{"compound": "hexagonal chromium gallium sulfide (Cr₂Ga₂S₅)", "space_group": "No. 194", "method": "rev-vdW-DF2", "formation energy [eV/atom]": -0.7}
{"compound": "RbCoBiCl6", "space_group": "P312", "system": "spins alternating (0001) planes", "method": "r2SCAN meta-GGA", "volume [Å³/atom]": 31}
{"compound": "C16Co3CrNO14", "space_group": "P21/m", "system": "at 4 GPa", "method": "DD-RSH-CAM", "calculated smallest direct gap [eV]": 4.722}
{"compound": "trigonal Al1 As1 Ba1 O8 P1", "space_group": "No. 156", "system": "applied [1-100]–[0001] shear of +1.8%", "method": "DFT (PBEsol)", "calculated band gap [eV]": 0.0}
{"compound": "cubic intermetallic Rh₇Ag", "space_group": "No. 225", "system": "ε_biax = +2.4% in the (001) plane", "method": "HSEsol", "volume [Å³/atom]": 14}
{"compound": "hexagonal ScTe (scandium monotelluride)", "space_group": "No. 194", "system": "ε_biax = +1% in the (0001) plane", "method": "DFT-LDA", "density of states within about 0.2 eV of the Fermi level [states/eV per atom]": 0.532, "energy relative to the unstrained cell [meV/atom]": 1.296, "mean in-plane stress, positive in tension [GPa]": 0.877}
{"compound": "tetragonal intermetallic SrPbBi₂", "space_group": "No. 123", "system": "same cell size and shape as SrGaBi₂", "method": "DFT-LDA", "calculated band gap [eV]": 0.0}
{"compound": "tetragonal C2 Ge1 Si2 Sn1", "space_group": "No. 119", "method": "DFT-LDA", "density of states within about 0.2 eV of the Fermi level [states/eV per atom]": 0.114}
{"compound": "hexagonal molybdenum disilicide", "measured": "a = 4.605 Å (CrSi2 type (C40), high-temperature), density = 6.32 g/cm³ (β, CrSi2 type)", "method": "HSE06 hybrid DFT", "lattice constant a [Å]": 4.570, "lattice constant c [Å]": 6.552, "density [g/cm³]": 6.396, "mean distance to the nearest neighbour [Å]": 2.546, "shortest distance from Si to its first shell of neighbours [Å]": 2.540, "longest distance from Si to its first shell of neighbours [Å]": 2.661}
{"compound": "RbZn2I5", "space_group": "C2", "method": "WC", "formation energy [eV/atom]": -1.1}
{"compound": "monoclinic lanthanum indium germanide (La₃In₄Ge₂)", "space_group": "No. 12", "system": "ε_biax = +1.5% in the (001) plane", "method": "r2SCAN meta-GGA", "longest distance from In to its first shell of neighbours [Å]": 2.828, "strain normal to the (001) plane [%]": -0.359}
{"compound": "orthorhombic C₁₃H₁₆Ru", "space_group": "No. 19", "method": "HSE06+D3", "longest distance from C to its first shell of neighbours [Å]": 1.493}
{"compound": "tetragonal praseodymium titanium germanide (PrTiGe)", "space_group": "No. 129", "system": "(100) in-plane biaxial strain of +2.4%, no out-of-plane cell relaxation", "method": "DFT (PBEsol)", "mean distance to the nearest neighbour [Å]": 2.826, "shortest distance from Ti to its first shell of neighbours [Å]": 2.706, "longest distance from Ti to its first shell of neighbours [Å]": 2.896}
{"compound": "tetragonal intermetallic CoPt₄Fe₃", "space_group": "No. 139", "method": "EAM (force field)", "remark": "not the ground state", "volume [Å³/atom]": 13}
{"compound": "cubic intermetallic TaCoNiAl", "space_group": "No. 216", "method": "DFT-LDA", "density of states within about 0.2 eV of the Fermi level [states/eV per atom]": 0.960, "mean Fermi velocity [10⁵ m/s]": 2.261}
{"compound": "monoclinic Pt1 Se2 Te2 V1", "space_group": "No. 8", "system": "up-up-down magnetic order", "method": "HSE06+D3(BJ)", "net magnetic moment [μB/atom]": 0.1}